## hexagonal AgLuSn (P63mc)
HSE06 hybrid DFT results
calculated energy gap: 0.00 eV

## 2H-silicon carbide
SCAN results
calculated energy gap: 2.64 eV
expt.: band gap 3.2 eV (2H)

## monoclinic Nb2PdS4Se2 (C2/m), [010] axis strained uniaxially by +1%
DFT-LDA results
calculated energy gap: 0.00 eV

## monoclinic CoCu2Fe2 (P2/m)
r2SCAN+SOC results
calculated energy gap: 0.00 eV

## monoclinic ordered CsHgBrI0.5Cl1.5 (Pm)
HSE06 hybrid DFT results
calculated energy gap: 3.28 eV

## monoclinic O16Sc7Sr4Y (Pm)
B1WC results
calculated energy gap: 4.94 eV

## tetragonal RhSi2Ti2 (P4/mbm)
HISS results
calculated energy gap: 0.00 eV

## orthorhombic CaMgO6Sn2 (Imm2)
r2SCAN+D3(BJ) results
calculated energy gap: 2.69 eV